[r2SCAN] zircon-type scandium vanadate: transverse sound velocity vt of the polycrystalline aggregate = 3.724 km/s, θD^el = 547.9 K
[SevenNet-l3i5 (machine-learned potential)] Mg₃ZnGe₂O₈ (space group R-3m): transverse sound velocity vt of the polycrystalline aggregate = 4.270 km/s, θD^el = 646.4 K